Calculated properties

| Formula | Space group | Method | Formation energy from the elements [eV per atom] |
|---|---|---|---|
| Sc5Al3 | C2/m | r2SCAN | -0.3 |